Calculated properties

We ran r²SCAN on the (100) surface of BaPtSi3 [I4mm] (4.4 Å film) and found that its mean NN distance is 2.616 Å, its film thickness t from the outermost nuclear positions is 3.164 Å and its separation of the closest pair of atoms is 2.392 Å.
We ran GGA-PBE on monoclinic Fe3CoPt5Ni3 [P2/m, monoclinic] and found that its density of states within about 0.4 eV of the Fermi energy is 0.845 states/eV per atom, its spin polarization near E_F is -44.70 % and its largest local magnetic moment (spin contribution) is 3.173 Bohr magnetons.
When a zinc dopant on a silicon site (next to 2 Si, 4 Ti and 3 Zr) in monoclinic ordered Zr0.5Ti0.5Si [P2_1/m, monoclinic] (under +1% of biaxial strain in the (100) plane (on the ordered crystal's own axes), 12.5% Zn) is calculated with GGA-PBE, the density of states within about 0.4 eV of the Fermi energy is 0.486 states/eV per atom.
We ran GGA-PBE on the (001) surface of TiGeSi [C2/c] (8.6 Å film) and found that its workfunction is 3.9 eV.
When the (010) surface of In2Ga2AlP5 [Cm] (7.9 Å film) is calculated with GGA-PBEsol, the calculated direct band gap is 1.457 eV.
When a germanium dopant on a boron site (next to 4 N) in orthorhombic B4N3As [Pmm2, orthorhombic] (25% Ge) is calculated with DFT-LDA, the density of states within about 0.4 eV of the Fermi energy is 0.112 states/eV per atom.
We ran PET-OMAD-S (machine-learned potential) on tetragonal ordered Sc0.8In0.2N [I4/m, tetragonal] (remark: without LO-TO splitting) and found that its maximum zone-center phonon frequency (no LO-TO splitting) is 551 cm⁻¹.
We ran GGA-PBEsol on tetragonal Cu4TiP2As2 [P4/mmm, tetragonal] and found that its cell parameter a is 3.510 Å and its c is 11.60 Å.
We ran DFT-LDA on a (11-20)-oriented trigonal ordered In0.5Al0.5Sb surface [P3m1, trigonal] (9.1 Å film) and found that its conduction band minimum below the vacuum level is 4.1 eV.
We ran r²SCAN on a neutral missing zinc atom (site 2 of 2) in triclinic Hg2ZnTe3 [P1, triclinic] (24-atom cell) and found that its calculated largest energy gap near the Fermi level is 0.335 eV and its calculated E_gap (HOMO-LUMO) is 0.000 eV.
We ran PET-OMat-S (machine-learned potential) on hexagonal Au2AgSn [P-6m2, hexagonal] and found that its second-order elastic constant C11 is 73.22 GPa, its second-order elastic constant C12 is 73.28 GPa, its second-order elastic constant C13 is 65.50 GPa, its second-order elastic constant C33 is 137.3 GPa and its second-order elastic constant C44 is 22.39 GPa.
We ran WC on a (0001)-oriented trigonal Au2Cu surface [P-3m1, trigonal] (6.6 Å film) (remark: doubtful: it includes the strain energy of another functional's geometry) and found that its surface energy σ is 0.8 J m⁻².
When a sheet of NbS2 is calculated with DFT-LDA, the workfunction is 6.3 eV.
When a neutral missing chlorine atom in rock-salt CsCl [Fm-3m, cubic] (32-atom cell) is calculated with r²SCAN, the average outward displacement of the defect's nearest neighbors is 0.031 Å and the largest host-atom relaxation distance is 0.031 Å.
We ran DFT-LDA on a (010)-oriented orthorhombic PdAuSn8 surface [C222, orthorhombic] (17.6 Å film) and found that its workfunction is 4.3 eV.
We ran DFT-LDA on monoclinic ordered Hf0.5Zr0.5O2 [P2_1/c, monoclinic] and found that its volume per atom is 12 Å^3/atom.